Calculated properties

compound, system, method, remark, result
amorphous In-Ga-Zn-O (In:Ga:Zn = 5:1:6), "In atom (bonded to 4 O at 1.98 to 2.22 Å), quenched, defect-free, sample ID 3", r2SCAN with semicore states, "such values missed their lab check, which had only other elements; a learned potential made the glass", ¹¹⁵In quadrupolar coupling constant C_Q -495 MHz
amorphous InGaZnO4 (cooled at 3 K/ps), "In atom (bonded to 6 O at 2.06 to 2.23 Å), defect-free, quenched sample 2", r2SCAN meta-GGA, "such values missed their lab check, which had only other elements; a learned potential made the glass; the sign means little, as η is near 1", ¹¹⁵In quadrupolar coupling constant C_Q -170 MHz; quadrupolar asymmetry 0.92